DFT results

formula	space group	case	functional	result
delafossite copper(I) gallium oxide	-	-	AFQMC	E$_{coh}$ per atom 4.602 eV per atom
CsKRuI$_{6}$ (cesium potassium ruthenium iodide)	#166	2 + 2 superlattice	DFT-r2SCAN	N(E) within ~0.4 eV of E$_{F}$ 0.546 states/eV per atom; spin polarisation in the vicinity of the Fermi level -64.21 %; maximum site-projected spin moment 1.460 μ_B
Sc$_{2}$Co$_{3}$Ir$_{3}$B$_{4}$ (scandium cobalt iridium boride)	#191	1 + 1 superlattice	DFT-PBEsol	net magnetic moment μ 0.1 μB/atom
RbZnAs	P63/mmc	-	DFT-HSE06	formation enthalpy -0.5 eV per atom